Computed values

an O vacancy in amorphous InGaZnO4 of low density (5.53 g/cm³), mean over samples by r2SCAN + transition-state theory (remark: a learned potential made the glass; not checked against measurements) => log10 of the defect diffusion coefficient in cm²/s for charge state +2 at 100 °C -20.4, log10 of the defect diffusion coefficient in cm²/s for charge state +2 at 200 °C -16.4, log10 of the defect diffusion coefficient in cm²/s for charge state +2 at 300 °C -13.9, log10 of the defect diffusion coefficient in cm²/s for charge state +2 at 400 °C -12.1